Computed values

1. WMoO4 (#187), (0001) plane strained biaxially by +1%: LDA (VWN) computed min. direct gap 1.206 eV
2. ScAlO3 (Cm): DFT (PBEsol) computed min. direct gap 3.032 eV
3. LiAgNb2O6 (#146), (0001) plane strained biaxially by +3.6%: GLLB-SC computed min. direct gap 4.779 eV
4. K3TaV2O9 (#123): DFT (r2SCAN) computed min. direct gap 0.871 eV